Calculated properties

DFT (r2SCAN) gives trigonal MgFe$_{2}$O$_{6}$ in No. 162 a total magnetic moment per atom of 0.00 μ_B/atom. r2SCAN+rVV10 predicts that RbCuHfTe3 in Cmcm has a total magnetic moment per atom of 0.00 μ_B/atom.